Q: What does PBEsol + Landauer transport give for Co substituting for Ni at the Σ5 (210)[001] symmetric tilt grain boundary in CsCl-type NiAl (2.73 solute atoms per nm²) (remark: the same calculation in r2SCAN missed its lab check on pure metals' clean boundaries; the solute hardly binds there; the solute's site lies off the boundary plane; what a magnetic solute adds depends strongly on the functional; the functionals differ on the solute's moment; may not be converged; its magnetic state is unsure)?
A: The specific resistance added to the clean boundary's is 0.132 fΩ m², the specific resistance is 0.915 fΩ m², the mean electron reflection probability is 48.3 % and the Landauer conductance per area is 0.5283 ×10¹⁵ S/m².

Task: estimate the G0W0@ωB97X-D3(BJ)//ωB97X-D3(BJ) result for gaseous CoF(iPr-amd) (name: (N,N'-diisopropylacetamidinato)fluorocobalt) (remark: not checked against measurements).
Answer: binding energy of occupied level 19 (counted from the highest, with levels of like energy grouped) 12.7 eV, binding energy of occupied level 20 (counted from the highest, with levels of like energy grouped) 12.8 eV, binding energy of occupied level 21 (counted from the highest, with levels of like energy grouped) 13.0 eV, binding energy of occupied level 22 (counted from the highest, with levels of like energy grouped) 13.0 eV, binding energy of occupied level 23 (counted from the highest, with levels of like energy grouped) 13.1 eV and binding energy of occupied level 24 (counted from the highest, with levels of like energy grouped) 13.3 eV

Task: estimate the r²SCAN on r²SCAN+rVV10 geometries result for a surface Ti atom (bonded to 5 O, and to N of the adsorbate; 1.2 Å below the adsorbate-free surface's top heavy atom; one of 2 alike) beside the adsorbed product of the step N2H4 → NHNH2* + H* (N2H4 dissociates at a bond to H) on clean (110) face of TiO2 in the rutile structure (coverage 0.87 per nm²) (remark: the product may have lower forms).
Answer: Bader charge of Ti (ground state) 2.29 e, Bader charge of Ti (with the core hole, counting its charge) 2.06 e and range of the initial-state Ti 2p3/2 shifts over the like atoms (highest less lowest) 0.13 eV

Task: estimate the LAK on r²SCAN geometries result for a Ga atom (bonded to 4 O at 1.81 to 1.89 Å) in amorphous In-Ga-Zn oxide (In:Ga:Zn = 1:2:1) (defect-free, quenched sample 7) (remark: such values missed their lab check; a learned potential made the glass).
Answer: quadrupole coupling C_Q of ⁷¹Ga 19.5 MHz

Q: What does RPBE//rev-vdW-DF2 give for CH2CHCHCH2-precovered Mo(110) (1.8 CH2CHCHCH2 per nm²) with adsorbed CH2OH (1.12 nm² cell) (remark: the same calculation in rev-vdW-DF2 missed its lab check on clean surfaces; the layer has a lower arrangement that the search missed)?
A: The formation energy (against CH4(g), H2O(g) and H2(g)) is 1.46 eV and the change in adsorption energy from the clean surface (positive if weaker) is 0.13 eV.

Task: estimate the DD-r²SCAN result for a nearest-neighbor Li_{Ga}–B_{Ga} pair in hexagonal GaN (net spin 0 μB at charge 0 and 1 μB at charge -1) (remark: the same atoms are lower as another defect; a lower electronic state was found; the carrier changes its orbital on the way; one vibration describes it poorly; such barriers missed their lab check, and real ones can be far lower).
Answer: classical capture barrier from the configuration-coordinate curves (hole capture at charge -1) 0.31 eV

Q: What does r²SCAN on r²SCAN+rVV10 geometries give for a Si atom (in SiH3; bonded to 3 H, and to Ge of the surface) of reacted Si2H6 (split into SiH3 (on Si) and SiH3 (on Ge)) on clean Si0.5Ge0.5(100)-p(2×2) with buckled dimers (coverage 0.82 per nm²) (remark: one random arrangement of the alloy; other products may be lower)?
A: The Bader charge of Si (ground state) is 2.08 e, the Bader charge of Si (with the core hole, counting its charge) is 1.10 e and the adsorbate's gain of Bader electrons with the core hole (which overstates the charge transfer) is 0.70.

Task: estimate the rev-vdW-DF2 result for Nb on Mo's site beside O on Se's site in free-standing monolayer 2H-MoSe2 (remark: a lower bound, as the guest's own compounds aren't counted; not checked against measurements).
Answer: formation energy when neutral (Mo-rich, with Nb from bcc Nb and O from O2 gas) -3.19 eV and formation energy when neutral (Se-rich, with Nb from bcc Nb and O from O2 gas) -4.11 eV

Task: estimate the r2SCAN result for an O atom (bonded to 4 Zn; to 3 Zn without the defect; 3.35 Å from the defect) at interstitial H (charge -1; as a hydroxyl; nearest metals Zn at 2.4 Å, Zn at 2.5 Å, Zn at 2.5 Å, Zn at 2.8 Å and Zn at 3.1 Å) in a-Ga-Zn-O (cation ratio Ga:Zn = 1:5) (remark: not checked against measurements; a learned potential made the glass; it may ionize in a larger cell; metals trap two of the electrons, and in HSE06 such forms are almost never as stable as charge +1; without the cell's charged background, about 0.2 eV higher per unit of positive charge; with the core hole its sign may differ).
Answer: initial-state O 1s binding-energy shift (relative to its element's mean in the defect-free film) -0.50 eV and initial-state O 1s binding-energy shift (relative to the same atom without the defect) -0.01 eV

Q: What does optB88-vdW on rev-vdW-DF2 geometries give for an ordered monolayer of the carboxylic acid C8H8O2 (R-COOH → RCOO* + ½ H2, R = benzyl) on (111) face of bare iridium (4.49 molecules per nm², 2 per cell) (remark: not checked against measurements; noisy by about 0.05 eV)?
A: The work function of the uncoated surface is 5.78 eV.

Q: What does r²SCAN+rVV10 give for the reaction TiCl4 → TiCl3* + Cl* (dissociative adsorption) on m-HfO2(-111) surface, adsorbate-free (1.31 nm² cell)?
A: The highest occupied level of the slab (before the step, relative to vacuum) is -6.86 eV, the lowest unoccupied level of the slab (before the step, relative to vacuum) is -2.34 eV and the change in the cell's outward dipole (at the transition state, from the surface before the step) is -0.53 e Å.

Q: What does HSE06 ΔSCF on r²SCAN+rVV10 geometries give for an O atom (bonded to C; O-C 1.14 Å; one of 5 alike) of intact adsorbed dicobalt hexacarbonyl tert-butylacetylene on clean (100) surface of germanium with p(2×2) ordering of buckled dimers (coverage 0.78 per nm²) (remark: not checked against measurements; partly dissociated, with a bond stretched by over 18%; less sure, as electrons probably drifted into a level that the hole pulls down)?
A: The core-level O 1s binding-energy shift (relative to O bonded to C in gaseous CCTBA) is -1.14 eV.